First-principles data

With r²SCAN, we obtain for Ba$_{2}$Nb$_{7}$O$_{8}$S$_{2}$ (I4/mmm, no. 139) a cell volume per atom of 15.4 Å^3/atom.
With r²SCAN, we obtain for Mo$_{6}$Se$_{8}$Th (R-3, no. 148) a magnetic moment per atom of 0.00 Bohr magnetons per atom.